Simulation summary

[HSE06 + SOC] BaMg2(PO4)2 [R-3], n-type conduction: peak thermoelectric power factor per relaxation time at 300 K = 2.8 ×10¹⁰ W/(m K² s), peak thermoelectric power factor per relaxation time at 600 K = 7.6 ×10¹⁰ W/(m K² s), peak thermoelectric power factor per relaxation time at 900 K = 14 ×10¹⁰ W/(m K² s)
[r2SCAN + SOC] BaSr2AlO4F [I4/mcm], n-type conduction: peak relaxation-time-normalized power factor at 300 K with S at least 100 μV K⁻¹ in absolute value = 11 ×10¹⁰ W/(m K² s)
[r2SCAN + SOC] Lu2CCl2 [R-3m], holes (remark: The undoped crystal's own electrons and holes change the coefficient by 10 μV/K or more up to 10¹⁹ per cm³ at 900 K, and the second set's often at heavier doping and lower temperature too. Those values hang on the gap, and on giving electrons and holes the same relaxation time. r2SCAN usually makes a gap too narrow. HSE06 gives these bands a gap of 1.68 eV): peak thermoelectric power factor per relaxation time at 300 K = 26 ×10¹⁰ W/(m K² s), peak thermoelectric power factor per relaxation time at 600 K = 65 ×10¹⁰ W/(m K² s), peak thermoelectric power factor per relaxation time at 900 K = 80 ×10¹⁰ W/(m K² s)
[r2SCAN + SOC] GeRuS [Pmn21], n-type conduction (remark: The undoped crystal's own electrons and holes change the coefficient by 10 μV/K or more up to 10¹⁸ per cm³ at 600 K and up to 10¹⁹ at 900 K, and the second set's often at heavier doping and lower temperature too. Those values hang on the gap, and on giving electrons and holes the same relaxation time. r2SCAN usually makes a gap too narrow. HSE06 gives these bands a gap of 1.34 eV): peak thermoelectric power factor per relaxation time at 300 K = 13 ×10¹⁰ W/(m K² s), peak thermoelectric power factor per relaxation time at 600 K = 38 ×10¹⁰ W/(m K² s), peak thermoelectric power factor per relaxation time at 900 K = 61 ×10¹⁰ W/(m K² s)